DFT results

AlInN2 (P-4m2, tetragonal) | PBEsol (remark: doubtful) | static permittivity: 10.9
InB4N5 (Imm2, orthorhombic) | PBEsol | transverse speed of sound in a polycrystal: 6.444 km/s | elastic Debye temperature: 1093 K
Sc2HfCu (P4/mmm), +1% uniaxial strain along [001], other dimensions held | BEEF-vdW (remark: without LO-TO splitting) | top optical phonon: 176 cm⁻¹
YZrNi4Ga2 (P-6m2) | r²SCAN | volume: 15.2 Å³ per atom
SrBiBO4 (C2/m, monoclinic) | r²SCAN | density: 6.194 g/cm³ | mean distance to the nearest neighbour: 1.734 Å | lattice constant b: 5.114 Å | lattice constant c: 6.363 Å | β of the conventional cell: 107.3 ° | mean distance from the Sr site to its 9 nearest neighbours: 2.728 Å
Ti3Si4C7 (R3m, rhombohedral) | PET-OMat-S (machine-learned potential) | elastic constant C44: 33.64 GPa | Poisson's ratio (Hill average): 0.316
In2Al3As3Bi2 (R3m, rhombohedral), keeping the In2Al3As3Sb2 lattice | LDA | density of states within about 0.2 eV of the Fermi level: 0.141 states/eV per atom
Ca2Pd3Ga (R-3m, rhombohedral) | LDA | volume: 17.7 Å³ per atom